Ca2Ga3Y (P4/mmm, No. 123) by DFT-HSE06 → density of states within about 0.2 eV of the Fermi energy 0.371 states/eV per atom
ordered InAs0.875Sb0.125 (P-4m2, No. 115) by DFT (LDA) → E_f -0.2 eV per atom
Hf3Se4Te2 (C2/m, No. 12), (100) biaxial strain, ε = -1.5% by r²SCAN+D3(BJ) → atomic volume 27 Å³/atom
CGaMo2 (R-3m, No. 166), at the lattice parameters of Cr2GaC by PBEsol+DMFT → calculated band gap Eg 0.0 eV [lab value: unstrained CGaMo2 (MAX phase): band gap 0 eV (a metal, no gap)]
CaGaLuSi (Amm2, No. 38), at the lattice parameters of CaLaGaSi by DFT-PBEsol → electron-phonon interaction constant lambda 0.517, electronic mean free path at T = 300 K 3.090 nm
monoclinic Ga2S3, biaxially strained by +2.4% in the (001) plane, cell otherwise fixed by DFT-r2SCAN → lowest zone-center optical phonon frequency (negative if imaginary) 74.50 cm-1, mean clamped-ion dielectric constant 5.307, n_avg (long-wavelength limit, mean over directions) 2.304 [lab value: unstrained Ga2S3 (γ, F-43m): electronic permittivity 5.8 (298 K, infrared reflectivity)]
Al5Ni4Ti (P4/mmm, No. 123) by OFR2 → E_f -0.6 eV per atom
AlGaN3Sc (Imm2, No. 44) by MACE-MPA-0 (machine-learned potential) → bulk modulus 214 GPa
ordered In0.4Al0.6P0.6Sb0.4 (R3m, No. 160) by PET-OMAD-S (machine-learned potential) (remark: without LO-TO splitting) → highest-frequency Γ mode without LO–TO splitting 428 cm-1
Pd3Si8Ti (Pm-3m, No. 221), at the lattice parameters of NiPd3Si8 by DFT-HSE06 → calculated band gap Eg 0.0 eV
ordered Mg0.75Zn0.25O (Cmmm, No. 65), (001) biaxial strain, ε = +1.2% by DFT-r2SCAN → unit-cell edge length a 6.030 Å, lattice parameter b 8.532 Å, unit-cell edge length c 2.966 Å, density 4.402 g/cm³, avg. NN distance rNN 2.107 Å, minimum first-shell distance around Mg 2.092 Å
BaCaMo4O8 (Amm2) by DFT-PBEsol → density of states within about 0.4 eV of the Fermi energy 0.311 states/eV per atom
Ag2HgS2Se2Sn (Fmm2, No. 42) by DFT (LDA) → bulk modulus 63 GPa
HfO8Zn6 (Fm-3m, No. 225) by r²SCAN+D3(BJ) → calculated direct band gap 1.904 eV
SrO2 (Cmcm), -3% uniaxial strain along [100] by DFT-r2SCAN → lowest zone-center optical phonon frequency (negative if imaginary) 80.30 cm-1, mean clamped-ion dielectric constant 2.676, n_avg (long-wavelength limit, mean over directions) 1.636
AsB2P (P-4m2, No. 115), [100], [001] shear strain component = +3% by TASK → calculated direct band gap 1.510 eV
ordered Hg0.25Cd0.75S0.25Te0.75 (P3m1, No. 156), at the lattice parameters of HgZn3STe3 by DFT-PBEsol (remark: without LO-TO splitting) → highest-frequency Γ mode without LO–TO splitting 313 cm-1
Ag2MnS4Sn (I-42m, No. 121) by PBEsol+SOC → magnetic moment 0.0 μ_B/atom
InPd7 (I4/mmm, No. 139), uniaxial strain ∥ [100]: +3%, transverse dimensions constant by DFT-HSE06 → density of states within about 0.2 eV of the Fermi energy 0.781 states/eV per atom, E_strain 7.227 meV per atom, uniaxial stress σ (positive in tension) 4.682 GPa
CrPd2 (Fmmm, No. 69) by DFT-HSE06 → E_f -0.3 eV per atom
BaCuInSn2 (Imm2, No. 44), at the lattice parameters of BaPtInSn2 by DFT-PBEsol → density of states within about 0.2 eV of the Fermi energy 0.301 states/eV per atom, polarization-averaged intraband plasma energy 3.961 eV, direction-averaged ρλ 23.66 10⁻¹⁶ Ω m²
BiMoN3 (Pmc21, No. 26) by DFT-HSE06 → atomic volume 14 Å³/atom
MoNNb (P4/nmm, No. 129) by DFT-HSE06 → lowest zone-center optical phonon frequency (negative if imaginary) 146.7 cm-1
Ge4Sc3Y (Cm, No. 8) by DFT-PBEsol → atomic volume 19 Å³/atom
Au2Nb3Ti3 (R32, No. 155) by PET-MAD-S 1.6 (machine-learned potential) → elastic stiffness c44 79.99 GPa, ν (Hill average) 0.320, isotropic aggregate VP 4.954 km/s, isotropic aggregate VS 2.547 km/s, Debye temperature from elastic constants 329.6 K
HfPt2S4Se2 (P-3m1) by rVV10 → hole effective mass (harmonic mean over directions) 0.727 m_0, Hill-averaged shear modulus GH 27.20 GPa, Young's modulus (Voigt–Reuss–Hill average) 67.92 GPa, elastic stiffness c11 148.3 GPa, elastic stiffness c12 40.74 GPa
Cd2Te7Zn5 (R3m, No. 160) by DFT-r2SCAN → density 5.634 g/cm³, avg. NN distance rNN 2.673 Å, unit-cell edge length a 4.398 Å, unit-cell edge length c 76.28 Å, average Te-site bond length (4 nearest neighbors) 2.706 Å
AlCo2Ni (P4/mmm, No. 123), under an applied pressure of 3 GPa by r²SCAN+SOC → density of states within about 0.2 eV of the Fermi energy 0.645 states/eV per atom, highest spin moment of any atom 1.633 μB, magnitude of the largest atomic orbital magnetic moment 0.066 μB
Sc2C3N6 (C2/m) by PET-MAD-S 1.6 (machine-learned potential) → E_f -0.9 eV per atom
ordered Hf1.5Ti0.5CSi (P3m1, No. 156) by DFT-PBEsol → E_f -0.8 eV per atom
Mo2AlC (R-3m) by DFT-HSE06 (remark: without LO-TO splitting) → highest-frequency Γ mode without LO–TO splitting 654 cm-1
KCaBr3 (Cmcm), -1.5% biaxial strain in the (001) plane by DFT-PBEsol → calculated direct band gap 4.502 eV